Formula  Symmetry  Case  Functional  Remark  Result
4H-carborundum  -  Al atom occupying a Si lattice site next to a Sc atom occupying a Si lattice site  HSE06  another spin is within 0.1 eV  net spin moment (charge 0) 0 μB
Se2S  C2  F on S's site, in the growth that favours it most  r2SCAN+rVV10 with HSE06 band edges  -  formation energy with Fermi level at valence band top (charge +1) 0.65 eV; formation energy with Fermi level at valence band top (charge 0) 1.03 eV; formation energy with Fermi level at valence band top (charge -1) 2.12 eV